Calculated properties

* I2 adsorbed on α-cristobalite SiO2(101) with 4.9 single silanols per nm², coverage 0.61 per nm², intact: r²SCAN+rVV10 (remark: this method missed its lab check) adsorption energy (negative if bound) -0.49 eV
* Al(CH3)3(ads) on Cu(111): optB88-vdW//rev-vdW-DF2 (remark: the same calculation in rev-vdW-DF2 missed its lab check) adsorption energy (negative if bound) -0.85 eV, formation energy (against Al(s), CH4(g) and H2(g)) 0.97 eV